DFT results

* In₆MoO₁₂ (space group R3̄, #148): r²SCAN 2p-projected electron count per O site in the occupied bands 4.9, centre of gravity of the occupied O 2p states with respect to the top of the valence band -1.98 eV
* Nd3NbO7 (space group Cmcm): r²SCAN 5d-projected electron count per Nd site in the occupied bands 1.2, centre of gravity of the occupied Nd 5d states with respect to the top of the valence band -2.32 eV, 4d-projected electron count per Nb site in the occupied bands 2.5, centre of gravity of the occupied Nb 4d states with respect to the top of the valence band -3.74 eV, 2p-projected electron count per O site in the occupied bands 4.9, centre of gravity of the occupied O 2p states with respect to the top of the valence band -1.89 eV
* FrAgGeO₃ (space group C2/m, #12): r²SCAN mh* along b 0.45 m_e, hole mass 4° off the ab-plane normal 4.8 m_e, hole band mass in a direction inclined at 4° to [100] 17 m_e
* K₂Ag₃Br₈ (space group C2/m, #12): r²SCAN+rVV10 nearest-neighbour Ag–Br distance 2.53 Å, nearest-neighbour K–Br distance 3.23 Å
* Sc₆Ag₂CO (space group Fm3̄m, #225): r²SCAN total magnetic moment per atom 0.2 μB/atom
* Sc₂Ru₃Ga₃ (space group Pmmm, #47): r²SCAN average volume per atom 15 Å³ per atom
* FePdSb₄ (space group P2/m, #10): r²SCAN 5p-projected electron count per Sb site in the occupied bands 3.3, centre of gravity of the occupied Sb 5p states with respect to the Fermi energy -3.28 eV
* CaAg₄ZnGa₂ (space group R3̄m, #166): r²SCAN 4d-projected electron count per Ag site in the occupied bands 9.8, centre of gravity of the occupied Ag 4d states with respect to the Fermi energy -5.29 eV, 3d-projected electron count per Zn site in the occupied bands 10, centre of gravity of the occupied Zn 3d states with respect to the Fermi energy -7.88 eV, 4s-projected electron count per Ga site in the occupied bands 1.5, centre of gravity of the occupied Ga 4s states with respect to the Fermi energy -6.32 eV
* La₄Fe₃IrSi₄ (space group P4̄m2, #115): r²SCAN theoretical band gap including spin-orbit coupling 0.00 eV
* (H3O)AsF6 (space group P-1): r²SCAN+rVV10 distance to the convex hull 0.0 meV per atom, energy of cohesion 3.59 eV/atom, ρ_calc 3.25 g cm⁻³
* Sr₄Pt₃Bi₈ (space group P4̄m2, #115): r²SCAN+rVV10 bare plasma frequency ωpl 4.78 eV, r.m.s. Fermi speed 6.98 ×10⁵ m/s, λ × ρ0 17.4 ×10⁻¹⁶ Ω m², smallest principal plasma frequency 1.23 eV, maximum plasma frequency 5.79 eV, electrical resistivity times electron mean free path (ρ·λ) for transport along the best axis 12.1 ×10⁻¹⁶ Ω m²
* Ba₃Ir₂NbO₉ (space group P6₃/mmc, #194): r²SCAN largest sphere-integrated spin magnetic moment 0.28 μB